First-principles data

PBE0-D3(BJ) gives the gas-phase reaction BaH2 → BaH + H a Ba-L bond length in the reactant (L = leaving ligand, bound through H) of 2.258 Å, a Wiberg-Mayer bond order to the leaving group (total) of 0.53, a relaxed force constant of the breaking bond of 75 N/m, a QTAIM charge of the leaving ligand in the reactant of -0.72 e and an unrelaxed electronic dissociation energy of 235 kJ mol⁻¹.